First-principles data

compound & symmetry & method & result & experiment \\
\hline
ZnSe & Pnnm & r²SCAN+rVV10 & density 5.31 g/cm3; signed distance to the hull of all other phases (positive above) 13 meV atom⁻¹; atomisation energy per atom 3.01 eV/atom & ZnSe (F-43m): density = 5.27 g/cm³ (300 K); ZnSe (zincblende, F-43m): cohesive energy = 2.7 eV per atom \\
hexagonal hafnium disulfide & #186 & r²SCAN+D4 & density 5.82 g/cm3; signed distance to the hull of all other phases (positive above) -88 meV atom⁻¹ & HfS2 (P-3m1): density = 6.03 g/cm³ \\